Calculated properties

r²SCAN+rVV10 run on a-Ge47Te53 (at.%) (remark: a learned potential made the glass) finished: harmonic specific heat at 500 K = 0.242 J/g·K, harmonic specific heat at 600 K = 0.243 J/g·K
r²SCAN+rVV10 run on amorphous Zn62In20Ga13Sn5 oxide (remark: a learned potential made the glass) finished: harmonic specific heat at 100 K = 0.208 J/g·K, harmonic specific heat at 150 K = 0.297 J/g·K, harmonic specific heat at 200 K = 0.364 J/g·K, harmonic specific heat at 250 K = 0.413 J/g·K, harmonic specific heat at 300 K = 0.447 J/g·K, harmonic specific heat at 400 K = 0.490 J/g·K
r²SCAN+rVV10 run on a-Ge44Te56 (at.%) (remark: a learned potential made the glass) finished: harmonic specific heat at 500 K = 0.238 J/g·K, harmonic specific heat at 600 K = 0.239 J/g·K
r²SCAN+rVV10 run on amorphous As7Ge7Te63S23 (remark: a learned potential made the glass; the alloy has partly unmixed) finished: harmonic specific heat at 500 K = 0.249 J/g·K, harmonic specific heat at 600 K = 0.251 J/g·K